Simulation summary

In<sub>4</sub>GaAsSb<sub>4</sub>(010) surface (space group No. 44), t<sub>film</sub> = 9.0 Å by BEEF-vdW (remark: doubtful: it includes the strain energy of another functional's geometry) → specific surface energy 0.40 J/m²